Simulation summary

r2SCAN run on Ba3Ag4Sn4 (Immm) finished: real part of the dielectric function at 633 nm = -1.3, imaginary part of the dielectric constant at a wavelength of 633 nm = 11
r2SCAN run on Mg2Cu2Zn (C2/c) finished: real part of the dielectric function at 633 nm = -23, imaginary part of the dielectric constant at a wavelength of 633 nm = 17